Simulation summary

| Crystal | Space group | Case | Method | Remark | Result | measured |
|---|---|---|---|---|---|---|
| RuIr6Ga | P4/mmm | - | SCAN+rVV10 | - | electronic DOS in a window of about ±0.4 eV centered on the Fermi energy 0.625 states/eV per atom | - |
| Na2AuCoO4 | Amm2, orthorhombic | neutral O interstitial, calculated in a cell of 32 atoms | r²SCAN | not the ground state | maximum change in position of a host atom 0.293 Å | - |
| In4Al2P2Sb3As | Pm, monoclinic | - | r²SCAN | - | average volume per atom 28.7 A^3/atom | - |
| Ba4CaTe5 (11-20) | R-3m, rhombohedral | thickness t = 7.2 Å | HSE06 | - | EA 2.42 eV | - |
| In2GaN3 | P31m, trigonal | neutral In vacancy (site 2 of 2), calculated in a cell of 36 atoms | r²SCAN | - | average outward movement of the atoms coordinating the defect site 0.312 Å; maximum change in position of a host atom 0.349 Å | - |
| Ag2Ga2Te3Se | Fmm2 | - | r²SCAN | - | average volume per atom 29.1 A^3/atom | - |
| TiNbWN3 | P-6 | neutral Nb vacancy, 36-atom cell, from the pure elements | HSE06 | doubtful: it includes the strain energy of another functional's geometry | ΔEf 4.44 eV | - |
| Co4Cu | - | (110)-oriented film, approximately 12 Å thick, {210} in cubic notation | PBEsol | - | WF 4.45 eV | - |
| MgSc5Se6 | C2/m, monoclinic | - | HSE06 | - | electronic DOS in a window of about ±0.4 eV centered on the Fermi energy 0.428 states/eV per atom | - |
| SrAgIn | P-62m | (10-10) surface, 6.7 Å film | vdW-DF-cx | - | WF 1.89 eV | - |
| orthorhombic MoO3 | - | Mo-site Pd, 12.5% Pd-doped | HSE06 | - | calculated largest energy gap near the Fermi level 1.742 eV; calculated gap between the highest occupied and lowest unoccupied levels 1.742 eV; total magnetization of the cell 2 μ_B; largest single-site spin moment (m_max) 0.879 μ_B | undoped MoO3 (Pnma): band gap 2.9 eV (crystalline) |
| 1T-TaS2 | P-3m1 | I substituting for S, 12.5% I | LAK | - | electronic DOS in a window of about ±0.4 eV centered on the Fermi energy 0.485 states/eV per atom | - |
| Pd3S | Cmcm, orthorhombic | S-site Br, 1-in-8 replacement | HSE06 | - | electronic DOS in a window of about ±0.4 eV centered on the Fermi energy 0.314 states/eV per atom | - |
| InGaSe2 | P-1 | - | PBEsol | - | average volume per atom 25.7 A^3/atom | - |
| Ba2RhNi2 | R-3m | (10-10) surface, 3.7 Å film | PBEsol | doubtful: a label or description may not fit the structure that was computed | γ_surf 0.73 J/m² | - |
| Ba4Mg5Y | P4/mmm, tetragonal | - | PBEsol | - | average volume per atom 36.1 A^3/atom | - |